Calculated properties

hexagonal V₅Al₃N [P6₃/mcm]
functional: r²SCAN
total magnetic moment per atom: 0.00 μB/atom

hexagonal Ba₃FeS₅ [P6̄]
functional: r2SCAN+rVV10
ρ_calc: 4.70 g/cm3
decomposition energy ΔE_d (compound minus competing phases): 77 meV per atom
cohesive energy of the solid: 4.75 eV per atom